According to r2SCAN+rVV10, the etch step (*Si)SiCl3 + Cl(g) → *Si• + SiCl4(g) (Cl• breaking the last Si-Si back bond; once the site has reacted with 2 HCl) on Si(100)-(2×1), with one H on each dimer atom (1.18 nm² cell) has a zero-point correction to the activation barrier (from the adsorbed state) of -0.01 eV.

According to HSE06, a pair made of Zr at the La position and Al at the La position (ZrLa–AlLa) in hexagonal lanthanum(III) oxide (charge 0, spin 1/2, about Cs symmetry, nucleus: O with 1 Al at 1.84 Å, 1 Zr at 2.20 Å and 2 La at 2.49 Å, 2.2 Å from the atom with the most spin) (remark: this charge is never the stable one) has an isotropic ¹⁷O hyperfine coupling a of -8.27 MHz, an axial ¹⁷O hyperfine coupling b (A∥ = a + 2b) of -1.23 MHz, a quadrupole coupling eQVzz/h of ¹⁷O of -0.99 MHz, a field-gradient asymmetry η of 0.52, a net spin on the atom (in its Voronoi cell) of 0.020 electrons and a net s spin on the atom (in its PAW sphere) of 0.001 electrons.

According to r2SCAN+rVV10 on rescaled r2SCAN geometries, the V_Rh–S complex in rhodium monosilicide (#62) (S next to 4 Si and 1 Rh, including the vacancy's formation, S taken from S2 gas, removed Rh referred to the pure element) (remark: not checked against measurements) has a solution energy (without zero-point energy) of 2.47 eV and a solution energy (with zero-point energy from r2SCAN) of 2.51 eV.

At the r²SCAN level, an O atom (bonded to 4 Zn; 2.96 Å from the defect) at an O vacancy (charge +2; the missing O was bonded to 4 Zn; nearest metals Zn at 1.9 Å, Zn at 2.1 Å, Zn at 2.4 Å, Zn at 3.0 Å and Zn at 3.3 Å) in amorphous GaZnO_x (Ga/Zn = 1/2) (remark: such values missed their lab check; a learned potential made the glass; the sign means little, as η is near 1) shows a quadrupole coupling C_Q of ¹⁷O of 0.78 MHz and a field-gradient asymmetry η of 1.